Simulation summary

formula  space group  method  result
SrGaIrO5  C2/c  r²SCAN  absolute value of the spin moment μS at the Ir site (SOC included) 0.61 Bohr magnetons
Na3NiH5  Cmcm  r2SCAN shifted to the HSE06 gap  computed offset of the absorption onset above the band gap 0.51 eV; E_onset (direct absorption, α = 10/μm) 2.63 eV; α_dir(589 nm) 0.36 per μm; η_max of an ideal 0.5 μm thick solar cell (direct transitions only) 14.4 %
Pd2Ag5Au2  P-1  r²SCAN  average net Bader charge per Pd atom -0.09 e; average net Bader charge per Ag atom 0.13 e; average net Bader charge per Au atom -0.24 e
SrCuVSe3  P2_1/m  r²SCAN  formation energy per atom -1.23 eV per atom